Calculated properties

Calculations on MgSn2Pb2S5 [R3m, No. 160] (8 GPa) with r²SCAN yield a density of states within about 0.2 eV of the Fermi level of 0.038 states/eV per atom.

Calculations on RePd5 [Cmmm] (+2.4% biaxial strain in the (001) plane, other dimensions held) with optPBE-vdW yield a density of states within about 0.2 eV of the Fermi level of 1.040 states/eV per atom, an energy relative to the unstrained cell of 21.24 meV/atom and a mean in-plane stress, positive in tension of 8.623 GPa.

With GGA-PBEsol, we obtain for Pd2NiLa3Mg3 [P-62m, No. 189] a density of states within about 0.2 eV of the Fermi level of 0.754 states/eV per atom.

Calculations on CuCaAs [P63/mmc, No. 194] with vdW-DF2 yield a density of states within about 0.2 eV of the Fermi level of 0.034 states/eV per atom.

Calculations on Al4Mo [I4/m, No. 87] with r²SCAN yield a density of states within about 0.2 eV of the Fermi level of 0.474 states/eV per atom.

With MS0, we obtain for Ga2PtSrSi [I4mm, No. 107] (10 GPa) a density of states within about 0.2 eV of the Fermi level of 0.355 states/eV per atom.

With r²SCAN, we obtain for Ni2Mo5 [C2/m, No. 12] (9 GPa) a density of states within about 0.2 eV of the Fermi level of 0.756 states/eV per atom.

With HSE12, we obtain for PtNi3Si2 [P-6m2] (at 4.5 GPa) a density of states within about 0.2 eV of the Fermi level of 0.282 states/eV per atom.